First-principles data

Formula & Space group & Theory & Result \\
\hline
MgP & P42/mnm & r2SCAN & electron mass m* in the basal (ab) plane 0.32 m_0; effective electron mass in the c direction 0.35 m_0 \\
SrFeSi4O10 & P4/ncc & r2SCAN+U & electron mass m* in the basal (ab) plane 0.52 m_0; effective electron mass in the c direction 0.61 m_0 \\
KYO2 & P6_3/mmc, no. 194 & r2SCAN & electron mass m* in the basal (ab) plane 0.80 m_0; effective electron mass in the c direction 0.76 m_0 \\
Na3BiO(OH)4·2H2O & P-1, no. 2 & r2SCAN+rVV10 & conduction-band effective mass at 17° from [1−10] 1.2 m_0; conduction-band effective mass at 21° from the c axis 2.0 m_0; conduction-band effective mass 25° off the ac-plane normal 3.2 m_0 \\
C16H16N2OS & P-1 & r2SCAN+rVV10 & electron effective mass m* along a direction tilted 20° from the reciprocal axis a* 3.0 m_0; conduction-band effective mass at 18° from [011] 7.5 m_0; conduction-band effective mass at 12° from [11−1] 9.8 m_0 \\
BiMnBr5 & C2/c, no. 15 & r2SCAN+U+rVV10 & electron effective mass along [101] 0.12 m_0; electron effective mass along [10−1] 14 m_0; m_e* along b 16 m_0 \\
Rb2NaTlBr4 & P2/m, no. 10 & r2SCAN+rVV10 & m_e* along b 0.47 m_0; conduction-band effective mass at 2° from the c axis 0.54 m_0; electron effective mass m* along a direction tilted 2° from the reciprocal axis a* 1.5 m_0 \\
AcHICl & R3m & r2SCAN+rVV10 & electron mass m* in the basal (ab) plane 0.59 m_0; effective electron mass in the c direction 1.3 m_0 \\